| Crystal | Symmetry | System | Method | Remark | Hole effective mass (harmonic mean over directions) [m_0] |
|---|---|---|---|---|---|
| Sc2TaNbO8 | P2 | +2.4% uniaxial strain along [100], other dimensions held | DFT-PBEsol | doubtful | 2.304 |
| HfZrSi$_2$O$_8$ | Cmm2, #35 | at the lattice parameters of HfZrTi$_2$O$_8$ | DFT (LDA) | - | 2.597 |